1. BaHfZrOs3PtAl2 [Pmmn]: DFT-PBEsol calculated band gap Eg 0.00 eV
2. Ba5Fe5In2(SO4)12 [P-1]: r2SCAN+U (remark: the magnetic order is undecided) magnetization M 0.06 μB per atom
3. HfMnSi [Pnma], (112) surface: DFT (r2SCAN) γ_surf 2.08 J m⁻²
4. FeAl2SiN4 [Pmn21]: DFT (r2SCAN) ρ 3.86 g/cm3, E_hull (compound itself excluded from the hull) 57 meV atom⁻¹, cohesive energy (E_coh) 5.62 eV/atom
5. Ba3SrCu2Sc2O6Te2 [P4mm]: r2SCAN+rVV10 V/N 18.3 Å3/atom
6. YTa3O9 (yttrium tantalum oxide) [P21/m]: DFT (r2SCAN) shear modulus 93 GPa, Young modulus 231 GPa
7. intermetallic Fe2Pd7 [C2/m]: DFT (r2SCAN) formation enthalpy -0.15 eV/atom
8. intermetallic MnCo4Ni5 [Cmmm]: DFT (r2SCAN) formation enthalpy -0.07 eV/atom
9. Li4Sr3Ge2N6 [Cm]: DFT (r2SCAN) ρ 4.35 g/cm3, E_hull (compound itself excluded from the hull) 34 meV atom⁻¹, cohesive energy (E_coh) 3.91 eV/atom
10. TbS2 (terbium sulfide) [P21/c]: hybrid DFT (HSE06) formation enthalpy -1.93 eV/atom
11. Mn3Os2Si [Immm], (010) surface, slab: large: DFT (r2SCAN) N adsorption energy (r2SCAN) -1.22 eV, O adsorption energy (r2SCAN) -0.45 eV, difference in adsorption energies (N minus O) at the r²SCAN level -0.77 eV
12. BeZnP4 (beryllium zinc phosphide) [P21/c]: DFT (r2SCAN) ρ 3.08 g/cm3, E_hull (compound itself excluded from the hull) -12 meV atom⁻¹, cohesive energy (E_coh) 3.51 eV/atom
13. intermetallic TiPt5Ga [P4/mmm]: DFT (r2SCAN) ρ 16.53 g/cm3, E_hull (compound itself excluded from the hull) -10 meV atom⁻¹, cohesive energy (E_coh) 5.93 eV/atom, N(EF) 0.34 per eV per atom
14. Lu3Hf2TiC4 (lutetium hafnium titanium carbide) [P-3m1]: DFT (r2SCAN) bulk modulus B 123 GPa
15. Li2Sr3B26 [Cmmm]: hybrid DFT (HSE06) calculated smallest valence-to-conduction band separation at the same k-point 0.98 eV, calculated electronic band gap Eg with SOC included 0.90 eV
16. GaTiV2N2 [P63/mmc]: DFT (r2SCAN) Wulff-shape surface energy Σγ_hkl A_hkl/ΣA_hkl 1.97 J m⁻², surface area fraction of the dominant form on the equilibrium crystal shape 37 %, Wulff shape flatness 1, elongation of the Wulff shape 1.52, Wulff crystal sphericity 0.90, formation energy of a 5-nanometer particle -1.068 eV/atom